Computed values

DFT (r2SCAN) predicts that Ar at the Cu Σ3 (111)[1-10] symmetric tilt GB (fcc) (on an Cu site in the boundary plane, one solute per 0.66 nm²) (remark: this method missed its lab check) has a segregation energy from a substitutional site in bulk Cu (negative if bound) of 0.06 eV.
DFT (r2SCAN) gives Ga at the Cu(111)/TaN(0001) coincidence interface with N-terminated WC-type TaN (substituting at the most open Cu lattice site, areal density one solute per 0.66 nm², 4:3 cell matching, rotation angle 30°, TaN in-plane strains of -0.6% and -0.6%) (remark: not checked against measurements; an idealized interface, with no sites tried inside the TaN) a segregation energy from a substitutional site in bulk Cu (negative if bound) of 0.05 eV.